DFT results

## the reaction cyclo[CH(SiH)CHCHCHCH]* → cyclo[CH(Si)CHCHCHCH]* + H* on Si-terminated tetragonal MoSi2(112)
rev-vdW-DF2 results
remark: not checked against measurements; the surface itself rearranges
reaction energy (each species adsorbed separately): -0.13 eV